First-principles data

compound; case; method; strain energy per atom [meV per atom]; mean in-plane normal stress in the tension-positive convention [GPa]
double perovskite TiCa₂SiO₆; biaxially strained by +4.5% in the (001) plane, cell otherwise fixed; rigid-ion Morse (force field); 50.31; 15.02